Al at the Σ13 (31-40)[0001] symmetric tilt grain boundary in hcp Ru, substituting on the most open Ru site, one solute atom per 0.83 nm² by r2SCAN (remark: this method missed its lab check) -> segregation energy ΔE_seg from a bulk Ru substitutional site (negative if bound) -0.54 eV